Task: estimate the PBEsol result for the point defect Mo(Nb) in NbCu2 [P6/mmm] (1 out of 12).
Answer: density of states within about 0.4 eV of the Fermi level 0.372 states/eV per atom

Q: What does r2SCAN give for Be6NiZn (11-20) [R-3m] (t_film = 9.2 Å)?
A: The work function is 5.1 eV.